Simulation summary

BEEF-vdW run on intermetallic LuZnGa₅ (P4/mmm) finished: formation energy per atom = -0.20 eV/atom
MEAM (force field) run on intermetallic Mn₃Co (Pm3̄m) finished: K0 = 156 GPa